- Zr2CS MAX phase (space group P63/mmc), (11-20) surface, 8.6 Å film: r²SCAN+rVV10 density of electronic states g(E) within roughly 0.2 eV on either side of the Fermi level 0.484 states/eV per atom
- orthorhombic nickel germanide, (100) slab, t_film = 7.9 Å: DFT (PBE) density of electronic states g(E) within roughly 0.2 eV on either side of the Fermi level 0.534 states/eV per atom
- LaFeSi (space group P4/nmm), (100) slab, t_film = 4.0 Å: revPBE (remark: doubtful) density of electronic states g(E) within roughly 0.2 eV on either side of the Fermi level 1.373 states/eV per atom
- Ag₂In (space group R3m), (112̄0) slab, t_film = 4.5 Å: DFT (r2SCAN) (remark: doubtful) density of electronic states g(E) within roughly 0.2 eV on either side of the Fermi level 0.484 states/eV per atom
- Ga2NAs (space group C2/m), (110) surface, 10.2 Å film: DFT (PBE) density of electronic states g(E) within roughly 0.2 eV on either side of the Fermi level 0.383 states/eV per atom
- SiC (silicon carbide) (space group Pmma): PBEsol+D3 density of electronic states g(E) within roughly 0.2 eV on either side of the Fermi level 0.141 states/eV per atom
- TaNbC₂ (space group R3̄m), (010) slab, t_film = 9.4 Å: DFT (PBEsol) density of electronic states g(E) within roughly 0.2 eV on either side of the Fermi level 0.387 states/eV per atom
- OsPt4 (space group R-3m), (10-11) surface, 7.1 Å film: DFT-LDA density of electronic states g(E) within roughly 0.2 eV on either side of the Fermi level 1.344 states/eV per atom
- TaNiAl₂ (space group I4̄m2), (100) slab, t_film = 9.4 Å: DFT (PBE) density of electronic states g(E) within roughly 0.2 eV on either side of the Fermi level 0.709 states/eV per atom
- NiRu (space group P4/mmm), (101) slab, t_film = 4.2 Å: DFT (PBE) density of electronic states g(E) within roughly 0.2 eV on either side of the Fermi level 1.484 states/eV per atom
- TaCu (space group R-3m): RPBE density of electronic states g(E) within roughly 0.2 eV on either side of the Fermi level 0.755 states/eV per atom, Fermi-surface average of vF 5.461 10⁵ m/s
- Ru₃Ni (space group Cmc2₁), (110) slab, t_film = 4.5 Å: DFT-LDA density of electronic states g(E) within roughly 0.2 eV on either side of the Fermi level 1.626 states/eV per atom
- Ta₃CN₂ (space group Ama2), (010) slab, t_film = 9.1 Å: DFT (PBEsol) density of electronic states g(E) within roughly 0.2 eV on either side of the Fermi level 0.492 states/eV per atom
- monoclinic cupric fluoride, (001) slab, t_film = 11.7 Å: RPBE density of electronic states g(E) within roughly 0.2 eV on either side of the Fermi level 0.729 states/eV per atom
- SrAlGe (space group P6̄m2), (112̄0) slab, t_film = 10.7 Å: PBEsol+SOC density of electronic states g(E) within roughly 0.2 eV on either side of the Fermi level 0.437 states/eV per atom
- SbAs (antimony arsenide), thin (112̄0)-oriented layer, ca. 10 Å thick: DFT (PBE) (remark: doubtful) density of electronic states g(E) within roughly 0.2 eV on either side of the Fermi level 0.121 states/eV per atom
- TaPtS3Se (space group Pm): DFT (r2SCAN) density of electronic states g(E) within roughly 0.2 eV on either side of the Fermi level 0.544 states/eV per atom
- PdAuSn₂ (space group P3̄m1), (101̄0) slab, t_film = 14.6 Å: DFT (PBE) (remark: doubtful: the k-mesh, or the interpolation on it, may be too coarse) density of electronic states g(E) within roughly 0.2 eV on either side of the Fermi level 0.453 states/eV per atom
- GeSi3C3Sn (space group P3m1): DFT (r2SCAN) density of electronic states g(E) within roughly 0.2 eV on either side of the Fermi level 0.136 states/eV per atom
- Ni₂TlS₂ (space group I4/mmm), (101) slab, t_film = 7.1 Å: DFT (PBEsol) density of electronic states g(E) within roughly 0.2 eV on either side of the Fermi level 0.931 states/eV per atom
- rutile rhodium dioxide, (110) slab, t_film = 9.5 Å: DFT (r2SCAN) density of electronic states g(E) within roughly 0.2 eV on either side of the Fermi level 0.758 states/eV per atom
- AgCuPdSn (space group Pmn2₁), (100) slab, t_film = 4.5 Å: DFT (PBEsol) density of electronic states g(E) within roughly 0.2 eV on either side of the Fermi level 0.557 states/eV per atom
- FeNiB, thin (010)-oriented layer, approximately 8 Å in thickness, {100}-oriented in the parent tetragonal frame, palladium in place of the outermost iron: DFT (PBEsol) density of electronic states g(E) within roughly 0.2 eV on either side of the Fermi level 0.693 states/eV per atom, spin polarisation of the electronic states near the Fermi level -28.27 %, maximum site-projected spin moment 1.685 Bohr magnetons
- In (indium) (space group Cmce), (001) slab, t_film = 10.1 Å: DFT (PBEsol) (remark: doubtful) density of electronic states g(E) within roughly 0.2 eV on either side of the Fermi level 0.476 states/eV per atom